{"formula": "Be2HgRb2Br6", "sg": "P-1", "xc": "r2SCAN+rVV10", "CBM effective mass [m_e]": 2.10}
{"formula": "Dy3InS6", "sg": "Pnnm", "xc": "r²SCAN", "In–S nearest-neighbor distance [Å]": 2.45, "Dy–S nearest-neighbor distance [Å]": 2.72}
{"formula": "Hf2Mn", "sg": "C2/m", "xc": "r²SCAN", "magnitude of the spin contribution to the hafnium magnetic moment in the presence of SOC [Bohr magnetons]": 0.18, "magnitude of the spin contribution to the manganese magnetic moment in the presence of SOC [Bohr magnetons]": 3.53}
{"formula": "C6H8O2", "sg": "C2/m", "xc": "r2SCAN+rVV10 shifted to the HSE06 gap", "threshold energy for direct absorption of 1 per micrometer [eV]": 7.31, "calculated onset energy in excess of the band gap Eg [eV]": 0.44, "threshold energy for direct absorption of 10 per micrometer [eV]": 7.97, "α at 589 nm (direct transitions only) [per μm]": 0.00, "η_max of an ideal 0.5 μm thick solar cell (direct transitions only) [%]": 0.0}